monoclinic HfO2 (space group P21/c), Y on Hf's site next to interstitial Li, charge -1, spin 1/2, about C1 symmetry, nucleus: Hf with 7 O at 2.06 to 2.27 Å and 1 Li at 2.44 Å, with the most spin by r²SCAN on HSE06 geometries (remark: this charge is never the stable one) → Voronoi spin population of the atom 0.265 electrons
4H-SiC, complex of substitutional Sc on the Si site and substitutional Cl on the C site, 4H polytype, charge +1, spin 1/2, on the quasi-cubic site of C and the quasi-cubic site of Si, about Cs symmetry, nucleus: C with 4 Si at 1.87 to 1.89 Å, 3.1 Å from the atom with the most spin by r²SCAN on HSE06 geometries → Voronoi spin population of the atom 0.028 electrons
diamond cubic Si (space group Fd-3m), Bi on Si's site next to interstitial Si, charge 0, spin 1/2, about Cs symmetry, nucleus: Si with 4 Si at 2.32 to 2.37 Å, 5.11 Å from the atom with the most spin, mean of 2 alike by DFT-HSE06 → Voronoi spin population of the atom 0.027 electrons, s contribution to the site's PAW-sphere spin magnetisation 0.005 electrons, p-orbital spin population in the atom's PAW sphere 0.009 electrons